Computed values

MgTiNi4 (space group F-43m); DFT-r2SCAN; formation energy -0.29 eV per atom